Calculated properties

| formula | space group | system | method | remark | result |
|---|---|---|---|---|---|
| VFe2Co | P4/mmm | - | r2SCAN | doubtful | N(E) within ~0.2 eV of EF 0.692 states/eV per atom; ⟨vF⟩ 3.271 10⁵ m/s; spin polarization ratio near the Fermi energy -21.81 %; largest local magnetic moment (spin contribution) 2.532 μ_B |
| monoclinic PdCoTe4 | P2/m, monoclinic | -2.4% equibiaxial strain in (001) | LDA | - | N(E) within ~0.2 eV of EF 0.400 states/eV per atom; strain energy 9.423 meV atom⁻¹; half-trace of the in-plane stress tensor (compression negative) -2.972 GPa |
| beta-Nb2N | - | (0001) in-plane biaxial strain of -3.6%, no out-of-plane cell relaxation | WC | doubtful: the k-mesh, or the interpolation on it, may be too coarse | N(E) within ~0.2 eV of EF 0.340 states/eV per atom |
| cubic BiLiPd2 | Fm-3m, cubic | - | SCAN | - | N(E) within ~0.2 eV of EF 0.412 states/eV per atom; ⟨vF⟩ 7.491 10⁵ m/s |